Simulation summary

compound & symmetry & case & functional & remark & result \\
\hline
In5C3N & P63mc & +0.75% biaxial strain in the (10-10) plane & PBEsol & - & elastic strain energy 0.816 meV/atom; average in-plane normal stress (+ tensile, − compressive) 1.235 GPa \\
tetragonal Pt$_3$Mn & P4/mmm & (001)-plane biaxial strain: +2.4% & SevenNet-0 (machine-learned potential) & - & elastic strain energy 11.31 meV/atom; average in-plane normal stress (+ tensile, − compressive) 4.867 GPa \\
cubic CoRb$_3$H$_6$ & Fm$\bar{3}$m & (111)-plane biaxial strain: -1.2% & MS2 & - & elastic strain energy 0.704 meV/atom; average in-plane normal stress (+ tensile, − compressive) -0.547 GPa \\
hexagonal vanadium(II) selenide & P6$_3$/mmc & (10$\bar{1}$0)-plane biaxial strain: -2.4% & r2SCAN & not the ground state; doubtful & elastic strain energy 10.28 meV/atom \\
rhombohedral LaF$_2$I & R$\bar{3}$m & (0001)-plane biaxial strain: +3% & rev-vdW-DF2 & - & elastic strain energy 17.87 meV/atom; average in-plane normal stress (+ tensile, − compressive) 4.009 GPa \\
trigonal Al$_2$Cr$_3$NbC$_2$ & P3m1 & (0001) plane strained biaxially by -3%, remaining dimensions unchanged & HSE06 & - & elastic strain energy 34.80 meV/atom; average in-plane normal stress (+ tensile, − compressive) -17.01 GPa \\
orthorhombic Mn$_2$C & Pnnm & uniaxial strain ∥ [010]: +1.6%, transverse dimensions constant & PBEsol & - & elastic strain energy 1.777 meV/atom; axial stress under uniaxial loading (tensile positive) 4.233 GPa \\
tetragonal Pt$_3$Fe & I4/mmm & (001)-plane biaxial strain: +0.75% & HSE06 & doubtful & elastic strain energy 1.351 meV/atom; average in-plane normal stress (+ tensile, − compressive) 2.010 GPa \\
Pb4SnS3Se2 & I4/mmm & +3.6% biaxial strain in the (110) plane, other dimensions held & r2SCAN & - & elastic strain energy 26.47 meV/atom; average in-plane normal stress (+ tensile, − compressive) 3.646 GPa \\
tetragonal Li$_4$OBr$_2$ & I4/mmm & (110)-plane biaxial strain: +2% & r²SCAN-L & doubtful: the differences between the cells may be largely numerical noise or rounding & elastic strain energy 1.523 meV/atom \\
Ga4Al2PSb5 & P3m1 & +0.75% uniaxial strain along [1-100] & vdW-DF2 & - & elastic strain energy 0.345 meV/atom; axial stress under uniaxial loading (tensile positive) 0.501 GPa \\
rhombohedral Al$_2$NiRu$_4$W & R$\bar{3}$m & (10$\bar{1}$0)-plane biaxial strain: +1.2% & PET-OMAD-S (machine-learned potential) & - & elastic strain energy 4.856 meV/atom; average in-plane normal stress (+ tensile, − compressive) 4.799 GPa \\
monoclinic AlCsS$_2$ & C2/c & -2.25% uniaxial strain parallel to [010] & PBEsol & - & elastic strain energy 1.010 meV/atom; axial stress under uniaxial loading (tensile positive) -0.451 GPa \\
orthorhombic zirconium pentatelluride & Cmcm & -0.75% uniaxial strain parallel to [001] & LDA & - & elastic strain energy 0.382 meV/atom; axial stress under uniaxial loading (tensile positive) -0.543 GPa \\
trigonal AgCu$_4$Ir & P3m1 & +3% uniaxial strain parallel to [11$\bar{2}$0] & BEEF-vdW & - & elastic strain energy 3.995 meV/atom; axial stress under uniaxial loading (tensile positive) 3.345 GPa \\
CuZr & Cm & -1.5% uniaxial strain along [001] & SevenNet-l3i5 (machine-learned potential) & - & elastic strain energy 0.494 meV/atom; axial stress under uniaxial loading (tensile positive) -0.586 GPa \\
monoclinic BiInHg$_2$Sr & C2/m & (010) plane strained biaxially by +2%, remaining dimensions unchanged & vdW-DF & - & elastic strain energy 5.236 meV/atom; average in-plane normal stress (+ tensile, − compressive) 1.196 GPa \\
laitakarite (Bi$_4$Se$_3$) & - & +1.2% uniaxial strain parallel to [11$\bar{2}$0] & HSE06+D3(BJ) & - & elastic strain energy 0.764 meV/atom; axial stress under uniaxial loading (tensile positive) 0.705 GPa \\
Hf4ZrSnN8 & Amm2 & +2.4% uniaxial strain along [010], other dimensions held & r2SCAN & doubtful & elastic strain energy 11.68 meV/atom \\
orthorhombic CH$_2$ClI & Pna2$_1$ & (001)-plane biaxial strain: +1% & PET-OMat-S+D3(BJ) (machine-learned potential) & - & elastic strain energy 0.132 meV/atom; average in-plane normal stress (+ tensile, − compressive) 0.088 GPa \\
rhombohedral AgMoCl$_6$ & R$\bar{3}$ & +1% uniaxial strain parallel to [1$\bar{1}$00] & PET-OMat-S (machine-learned potential) & - & elastic strain energy 0.093 meV/atom; axial stress under uniaxial loading (tensile positive) 0.110 GPa \\
double perovskite strontium aluminum tantalate & - & -2% uniaxial strain parallel to [110] & SevenNet-l3i5 (machine-learned potential) & - & elastic strain energy 4.032 meV/atom; axial stress under uniaxial loading (tensile positive) -5.349 GPa \\
monoclinic Al$_4$PAsSb$_2$ & Cm & -1.5% uniaxial strain parallel to [001] & MACE-MPA-0 (machine-learned potential) & - & elastic strain energy 1.442 meV/atom; axial stress under uniaxial loading (tensile positive) -1.206 GPa \\
tetragonal CoTa$_8$ & I4/mmm & (001)-plane biaxial strain: -2% & SevenNet-l3i5 (machine-learned potential) & - & elastic strain energy 8.220 meV/atom; average in-plane normal stress (+ tensile, − compressive) -3.768 GPa \\
cubic Ni$_2$GeS$_4$ & Fd$\bar{3}$m & (001)-plane biaxial strain: +3% & r²SCAN+SOC & doubtful & elastic strain energy 5.745 meV/atom \\
triclinic Tl$_3$ZnAsSe$_4$ & P1 & (001)-plane biaxial strain: -1% & r2SCAN & - & elastic strain energy 1.110 meV/atom; average in-plane normal stress (+ tensile, − compressive) -0.565 GPa \\
monoclinic Bi$_2$Hg$_3$S$_2$Cl$_8$ & C2/m & (100)-plane biaxial strain: +1.6% & PET-MAD-S 1.6+D3(BJ) (machine-learned potential) & - & elastic strain energy 1.998 meV/atom; average in-plane normal stress (+ tensile, − compressive) 0.731 GPa \\
monoclinic Cu$_2$La$_2$Ba$_2$Se$_3$S$_3$ & Pm & (001)-plane biaxial strain: +3% & PET-MAD-S 1.6+D3(BJ) (machine-learned potential) & - & elastic strain energy 14.33 meV/atom; average in-plane normal stress (+ tensile, − compressive) 2.631 GPa \\
triclinic C$_4$H$_5$N$_3$O$_5$ & P$\bar{1}$ & (001)-plane biaxial strain: -3.6% & rVV10 & - & elastic strain energy 3.104 meV/atom; average in-plane normal stress (+ tensile, − compressive) -1.462 GPa \\
cubic AlPt$_3$ & - & (110)-plane biaxial strain: -0.8% & MEAM (force field) & - & elastic strain energy 2.058 meV/atom; average in-plane normal stress (+ tensile, − compressive) -2.847 GPa \\
orthorhombic Mo$_2$Zr$_2$CN$_3$ & Imm2 & -0.5% uniaxial strain parallel to [010] & SevenNet-l3i5 (machine-learned potential) & - & elastic strain energy 0.285 meV/atom; axial stress under uniaxial loading (tensile positive) -1.605 GPa \\
monoclinic Ge$_6$Se$_5$Te & C2/m & +0.5% uniaxial strain parallel to [010] & r2SCAN & - & elastic strain energy 0.126 meV/atom; axial stress under uniaxial loading (tensile positive) 0.393 GPa \\